Calculated properties

According to LDA, YCo₂Ag (space group P4/mmm) has a magnetization M of 0.4 μB/atom. At the LDA level, NiC₂N₂SeS (space group Cm) (ε_[010] = +3%, uniaxial) shows a magnetization M of 0.3 μB/atom. At the HSE06 level, RhAuAg₄ (space group Pmmm) shows a magnetization M of 0.2 μB/atom. When Mn3Ge (I4/mmm) is measured, the saturation moment per atom is 0.23 μB (D0_22, 298 K, composition Mn3.4Ge). According to PBEsol, tetragonal Mn₃Ge (space group I4/mmm) (remark: not the ground state) has a magnetization M of 1.2 μB/atom. At the rVV10 level, ZrVS₄ (space group P2/m) shows a magnetization M of 0.2 μB/atom. According to optB86b-vdW, NbCoNiAl (space group F4̄3m) (external pressure of 6 GPa) has a magnetization M of 0.2 μB/atom. At the TPSSh level, orthorhombic copper germanate (ε_[010] = -1.5%, uniaxial) (remark: not the ground state) shows a magnetization M of 0.2 μB/atom. At the rVV10 level, GaPV₂O₈ (space group C2/m) (using the AlGaV₂O₈ cell parameters) shows a magnetization M of 0.2 μB/atom. According to HSE12s, MgMnNi₄Au₂N₂ (space group I4/mmm) (remark: not the ground state) has a magnetization M of 0.6 μB/atom. According to PBEsol, eta-manganese(II) nitride (space group I4/mmm) has a magnetization M of 0.0 μB/atom. According to HSE06, In₃TiAl₂Sb₆ (space group Pmm2) has a magnetization M of 0.1 μB/atom. According to HSE06, iron tetranitride (space group P1̄) has a magnetization M of 0.0 μB/atom.